Computed values

At the B3LYP-D4/C-PCM level, aqueous-phase scission of the silicon–oxygen bond in Si(OSiH₃)F₂-OSiH₃ (a molecular model for SiO₂) by H₃PO₄ (1 additional explicit water molecule(s), etchant 1 mol/L, associative pathway) (remark: this method missed its lab check) shows a Gibbs free energy at 25 °C of the upper point relative to the lower point (points taken from the ωB97M-V barrier) of 57.0 kJ/mol. At the B3LYP-D4/C-PCM level, H₃PO₄ attack on cyclic Si(OH)₂O(SiH₂O) (a molecular model of strained SiO₂) in aqueous solution with cleavage of the Si–O bond at Si(OH)₂-O (associative pathway, 3 additional explicit waters, etchant concentration 1 mol/L) (remark: this method missed its lab check) shows a Gibbs free energy at 25 °C of the upper point relative to the lower point (points taken from the ωB97M-V barrier) of 18.3 kJ/mol. According to B3LYP-D4/C-PCM, In–O bond cleavage in InF₂(H₂O)-OIn(OH)₂(H₂O) (a cluster model of In₂O₃) by HF together with H₃O⁺ in aqueous solution (pathway with the new ligand coordinating to the metal first, 3 additional explicit waters, preformed etchant complex at 1 mol/L) (remark: this method missed its lab check; the metal has fewer neighbors than in many solids, so may react far more easily than its film; the metal may hold too few waters; ωB97M-V's barriers on metals are below measured ones; forms with a further bridge, which can be much lower, were left out) has a Gibbs free energy at 25 °C of the upper point relative to the lower point (points taken from the ωB97M-V barrier) of 56.5 kJ/mol. At the B3LYP-D4/C-PCM level, aqueous-phase scission of the tungsten–oxygen bond in WO₂(OH)-OWO₂OH (a molecular model for WO₃) by HF (2 additional explicit water molecules, 1 M etchant, pathway in which the metal first binds the incoming group) (remark: this method missed its lab check; a lower path may exist; rough, as its top isn't a saddle; the metal has fewer neighbors than in many solids, so may react far more easily than its film; the metal may hold too few waters; ωB97M-V's barriers on metals are below measured ones; forms with a further bridge, which can be much lower, were left out) shows a Gibbs free energy at 25 °C of the upper point relative to the lower point (points taken from the ωB97M-V barrier) of 54.7 kJ/mol. According to B3LYP-D4/C-PCM, Ti–O bond scission in Ti(OH)₃-OTi(OH)₃, a molecular model of TiO₂, via acidic hydrolysis with H₃O⁺ in water (no further explicit waters, etchant at 1 mol/L, hydrolysis) (remark: this method missed its lab check; the metal has fewer neighbors than in many solids, so may react far more easily than its film; the metal may hold too few waters; with so few waters the barrier may be far off; ωB97M-V's barriers on metals are below measured ones; forms with a further bridge, which can be much lower, were left out) has a Gibbs free energy at 25 °C of the upper point relative to the lower point (points taken from the ωB97M-V barrier) of 53.8 kJ/mol. According to B3LYP-D4/C-PCM, aqueous-phase scission of the aluminum–phosphorus bond in Al(OH)₂(H₂O)-PH₂ (a molecular model for AlP) by HCl (pathway with the new ligand coordinating to the metal first, 3 additional explicit waters, preformed etchant complex at 1 mol/L) (remark: this method missed its lab check; the metal has fewer neighbors than in many solids, so may react far more easily than its film; the metal may hold too few waters; ωB97M-V's barriers on metals are below measured ones) has a Gibbs free energy at 25 °C of the upper point relative to the lower point (points taken from the ωB97M-V barrier) of 34.5 kJ/mol. At the B3LYP-D4/C-PCM level, aqueous-phase silicon–oxygen bond scission by H₃PO₄ with H₃O⁺ participation in silicon oxynitride modeled as the Si(NH₂)₃-OSiH₃ cluster (3 additional explicit water molecules, 1 M preassociated etchant, associative pathway) (remark: this method missed its lab check; probably overstates the barrier, as another protonated group would leave first) shows a Gibbs free energy at 25 °C of the upper point relative to the lower point (points taken from the ωB97M-V barrier) of 65.3 kJ/mol. According to B3LYP-D4/C-PCM, aqueous Ge–Ge hydrolysis of the germanium model cluster Ge(GeH₃)(OH)₂–GeH₃ (no additional explicit waters, 1 M etchant, direct pathway without adduct formation) (remark: this method missed its lab check; ωB97M-V's barriers for Ge and SiGe are far above those from measured etch rates) has a Gibbs free energy at 25 °C of the upper point relative to the lower point (points taken from the ωB97M-V barrier) of 176.4 kJ/mol.